formula, space group, system, method, net magnetic moment μ [Bohr magnetons per atom]
FeTi2S4, "F-43m, no. 216", +3% (111) biaxial strain, GGA-PBEsol, 0.0